Calculated properties

crystal & space group & functional & result \\
\hline
AgMnF3 & Pmn21, No. 31 & r²SCAN+U & site magnetic moment (max.) 4.21 Bohr magnetons; magnetisation μ$_{0M}$ 0.00 T; energy of the lowest non-ferromagnetic order relative to the ferromagnetic state -9 meV per magnetic atom \\
Cs$_{3}$LaBr$_{6}$ & P2$_{1}$/c, No. 14 & HSE06 & calculated minimum direct energy gap 5.90 eV \\
PbLuAgS3 & Cmc21 & rev-vdW-DF2 & calculated electronic band gap 1.5 eV \\
Pb$_{2}$BiVO$_{6}$ & Cmc2$_{1}$, No. 36 & r2SCAN & formation enthalpy -1.8 eV/atom \\
tantalum diarsenide (TaAs$_{2}$) & C2/m, No. 12 & PBE & bulk modulus B$_{0}$ 133 GPa \\
lithium rhenate(VII) (LiReO$_{4}$) & F$\bar{4}$3m, No. 216 & r2SCAN & net magnetization 0.0 μB per atom \\
AgZn2InTe4 & I-42m & r²SCAN+rVV10 & elastic shear modulus 18 GPa; elastic modulus (E) 49 GPa \\
Rb3Na3Gd2Br12 & P1 & r²SCAN+rVV10 & density ρ 4.04 g/cc; formation energy with respect to competing phases 20 meV/atom; atomization energy per atom 3.61 eV/atom \\
TlCu$_{2}$O$_{4}$ & I4$_{1}$/a, No. 88 & PBE & cell volume per atom 11 Å³/atom \\
tetragonal RbCrF$_{3}$ perovskite & - & r²SCAN+U+rVV10 & density ρ 4.31 g/cc; formation energy with respect to competing phases 33 meV/atom \\
gallium orthotantalate (GaTaO$_{4}$) & Pc, No. 7 & HSE06 & calculated minimum direct energy gap 4.94 eV \\
CsCuO$_{2}$ & Cmcm, No. 63 & r2SCAN & calculated minimum direct energy gap 1.64 eV \\